Si(110)/SiO2 interface, model 2, Si dangling bond (backed by three Si, a centre of the Pb family) near the interface, 2.2 Å into the Si from interface 2; HISS (remark: one site in one model; the same calculation in HSE06 failed its lab check); spacing of the (q/q−1) and (q+1/q) charge transition levels, U_eff = ε(q/q−1) − ε(q+1/q), at q = 0 0.85 eV
N on O's site in amorphous InGaZnO4, at an O site originally bonded to Ga at 1.88 Å, Ga at 1.96 Å, Zn at 2.08 Å, In at 2.28 Å; DD-PBE0 (remark: a learned potential made the glass; not checked against measurements, and a related check on crystals missed; a single hole may be bound too weakly; one site in one model); effective correlation energy U -0.78 eV